Simulation summary

With r2SCAN+rVV10, we obtain for C₇H₁₀N₂O₆ (space group P2₁, no. 4) a mean Bader charge (C) of 0.92 e, a mean Bader charge (H) of 0.37 e, a mean Bader charge (O) of -1.24 e and a mean Bader charge (N) of -1.35 e. With r2SCAN meta-GGA, we obtain for Rb6UMo4O18 (space group C2/c) a distance to the next valence band of 0.00 eV. With r2SCAN+rVV10, we obtain for NaTlCa₂Cl₆ (space group R3, no. 146) an energy above hull of 33 meV/atom, a cohesive energy of 3.91 eV/atom, a density of 3.10 g/cm³ and a formation energy with spin-orbit coupling of -2.317 eV/atom. With r2SCAN meta-GGA, we obtain for Ti₄Ni₂Ga₅ (space group P2/m, no. 10) a mean Bader basin volume (Ti) of 10.8 Å³, a mean Bader basin volume (Ni) of 14.9 Å³ and a mean Bader basin volume (Ga) of 17.9 Å³. With r2SCAN meta-GGA, we obtain for Ni₂AgIn₂ (space group P4/mbm, no. 127) a permittivity at 633 nm (ε1) of 1.5 and a permittivity at 633 nm (ε2) of 22. With r2SCAN+rVV10, we obtain for Rb₃CePu₂Se₆ (space group C2/m, no. 12) a sizes of spin moments (with spin-orbit coupling, Ce) of 1.02 μB, a sizes of spin moments (with spin-orbit coupling, Pu) of 4.65 μB and a net spin moment (with spin-orbit coupling) of 10.69 μB per formula unit. Calculations on NiCu₃ (space group R-3m, no. 166) with r2SCAN meta-GGA yield a formation energy of 0.1 eV per atom. Calculations on CuMn₃O₈ (space group R-3m, no. 166) with r2SCAN+U+rVV10 yield a nearest neighbours (Mn–O) of 1.90 Å and a nearest neighbours (Cu–O) of 1.92 Å. Calculations on Au7Ga (space group Fm-3m) with r2SCAN meta-GGA yield a calculated band gap with spin-orbit coupling of 0.00 eV. With r2SCAN shifted to the HSE06 gap, we obtain for BaCaAl₄O₈ (space group Imm2, no. 44) a refractive index at 589 nm (along a) of 1.69, a refractive index at 589 nm (along b) of 1.70 and a refractive index at 589 nm (along c) of 1.69. With r2SCAN+rVV10 shifted to the HSE06 gap, we obtain for BaAsSe₂ (space group C2, no. 5) a refractive index at 589 nm (nearly perpendicular to the ab plane) of 2.67, a refractive index at 589 nm (along b) of 2.92 and a refractive index at 589 nm (at 3° from a) of 3.97. With r2SCAN+rVV10, we obtain for Ca₆MnP₅ (space group P6₃/mcm, no. 193) a formation energy of -1.2 eV per atom.